DFT results

According to GGA-PBEsol, a neutral Pd vacancy defect (Vac_{Pd}) (site 3 of 3) in triclinic In4Pd5Pt4 in P-1 (26-site supercell, all Δμ = 0 relative to the elemental phases) has a formation energy E_f of 1.16 eV.
According to HISS, a neutral Cu vacancy defect (Vac_{Cu}) (site 1 of 2) in monoclinic Cu4AgF8 in C2/m (26-atom supercell) has a total spin moment ms of the cell of 7 μB and a maximum site-projected spin moment of 0.865 μB.
According to r²SCAN, the (001) surface of monoclinic Pd8NbTi2 in C2/m (12.0-Å-thick slab) has a DOS within ~0.2 eV of EF of 0.575 states/eV per atom.
According to GGA-PBEsol, the (001) surface of orthorhombic HfNi2Si in Pmma (18.1-Å-thick slab) has a DOS within ~0.2 eV of EF of 0.694 states/eV per atom.
According to HSE06+D3(BJ), a neutral He interstitial in SbSI in C2/m (36-atom cell, from the pure elements) (remark: doubtful: it includes the strain energy of another functional's geometry) has a formation energy E_f of 0.34 eV.
According to PET-MAD-S 1.6 (machine-learned potential), the (100) surface of tetragonal Zn4CuIr3 in I4/mmm (6.3-Å-thick slab) has a surface energy σ of 1.83 J/m².
According to optB88-vdW, the (110) surface of Ta5W3 in P4/mmm (11.4 Å film) has a WF of 4.43 eV.
According to HISS+SOC, the (100) surface of SrPd2Sb in Pnma (3.9 Å film) has a DOS within ~0.2 eV of EF of 0.741 states/eV per atom.
At the HSEsol level, the (010) surface of orthorhombic SnAg2Se3 in Cmc2_1 (11.0-Å-thick slab) shows a computed VBM–CBM gap of 1.35 eV. Measurements on bulk SnAg2Se3 (phase not stated) find a band gap of 0.84 eV (77 K, photoelectric measurements).
According to GGA-PBEsol, orthorhombic InCuSrSeS2 in Cmc2_1 has an electron effective mass of 0.15 m_e.
At the revTPSS level, substitutional Pb on the Sn site (Pb_{Sn}) in trigonal Sn2TiBa3O9 in P-3m1 (site fraction 1/4) (remark: doubtful: it includes the strain energy of another functional's geometry) shows a substitution energy E_sub of 2.92 eV.
At the optB88-vdW level, V3Al in P4/mmm shows a DOS within ~0.4 eV of EF of 0.901 states/eV per atom.
At the AM05 level, Ba2Sr2SeTe3 in Cmmm (remark: doubtful) shows an electron effective mass of 0.32 m_e.
According to r²SCAN, the (100) surface of tetragonal Zr2Sr2Sb2OF2 in I4/mmm (4.3-Å-thick slab) has an average nearest-neighbour interatomic distance of 2.432 angstrom, a geometric slab thickness excluding atomic radii of 4.698 angstrom and a closest atom–atom distance of 2.183 angstrom.
According to r²SCAN, orthorhombic IrRu7Si8 in Fmmm has a lattice parameter along the a axis of 5.843 angstrom, a b-axis lattice constant of 8.258 angstrom and a c lattice constant of 16.55 angstrom.
According to rSCAN, Hf substituting for Ti in Ti2SiAs3 in P-4m2 (1 in 8) (remark: doubtful: it includes the strain energy of another functional's geometry) has a substitution energy E_sub of -0.23 eV.